DFT results

Within r²SCAN, an O atom (bonded to 1 In, 1 Ga and 1 Zn; 2.90 Å from the defect) at interstitial H (charge +1; as a hydroxyl; nearest metals Zn at 2.6 Å, In at 2.6 Å, In at 2.7 Å, Zn at 2.9 Å and Zn at 3.1 Å) in a-InGaZnO4 (low density, 5.24 g/cc) (remark: not checked against measurements; a learned potential made the glass; without the cell's charged background, about 0.2 eV higher per unit of positive charge; with the core hole its sign may differ) is found to have an initial-state O 1s core-level shift (CLS) from the mean O binding energy in the defect-free film of 0.71 eV and a ΔE_B(O 1s, initial state) with respect to the same site in the defect-free cell of 0.34 eV.
Within r²SCAN, an O atom (bonded to 2 In, 1 Ga and 1 Zn; 2.45 Å from the defect) at interstitial H (charge +1; as a hydroxyl; nearest metals Ga at 2.6 Å, In at 2.6 Å, In at 2.6 Å, In at 3.0 Å and Zn at 3.2 Å) in In-Ga-Zn oxide (amorphous, 3:1:1 metal atomic ratio) (remark: not checked against measurements; a learned potential made the glass; without the cell's charged background, about 0.2 eV higher per unit of positive charge; with the core hole its sign may differ) is found to have an initial-state O 1s core-level shift (CLS) from the mean O binding energy in the defect-free film of 0.57 eV and a ΔE_B(O 1s, initial state) with respect to the same site in the defect-free cell of 0.14 eV.
Within r²SCAN, an O atom (bonded to 3 In; 3.91 Å from the defect) at interstitial H (charge -1; as H on metal; nearest metals In at 1.9 Å, In at 2.0 Å, In at 2.2 Å, Zn at 2.9 Å and Ga at 3.2 Å) in In-Ga-Zn oxide (amorphous, 2:2:1 metal atomic ratio) (remark: not checked against measurements; a learned potential made the glass; usually not the lowest form at this charge; without the cell's charged background, about 0.2 eV higher per unit of positive charge; with the core hole its sign may differ) is found to have an initial-state O 1s core-level shift (CLS) from the mean O binding energy in the defect-free film of -0.34 eV and a ΔE_B(O 1s, initial state) with respect to the same site in the defect-free cell of 0.01 eV.
Within r²SCAN, an O atom (bonded to 3 In; 3.38 Å from the defect) at an O vacancy (charge 0; the missing O was bonded to 2 In, 1 Ga and 1 Zn; nearest metals In at 1.6 Å, In at 2.0 Å, Zn at 2.5 Å, Ga at 2.8 Å and Zn at 3.6 Å) in In-Ga-Zn oxide (amorphous, 5:1:3 metal atomic ratio) (remark: not checked against measurements; a learned potential made the glass; with the core hole its sign may differ) is found to have an initial-state O 1s core-level shift (CLS) from the mean O binding energy in the defect-free film of -0.62 eV and a ΔE_B(O 1s, initial state) with respect to the same site in the defect-free cell of -0.02 eV.
An O atom (bonded to 4 Ga; to 3 Ga without the defect; 3.77 Å from the defect) at an O vacancy holding one H (charge -1; as H on metal; the missing O was bonded to 4 Ga; nearest metals Ga at 1.2 Å, Ga at 1.5 Å, Ga at 3.2 Å, Ga at 3.4 Å and Ga at 3.4 Å) in amorphous Ga2O3 was studied in r²SCAN (remark: not checked against measurements; a learned potential made the glass; metals trap two of the electrons, and in HSE06 such forms are almost never as stable as charge +1; without the cell's charged background, about 0.2 eV higher per unit of positive charge; with the core hole its sign may differ), where its initial-state O 1s core-level shift (CLS) from the mean O binding energy in the defect-free film equals 0.63 eV and its ΔE_B(O 1s, initial state) with respect to the same site in the defect-free cell equals 0.11 eV.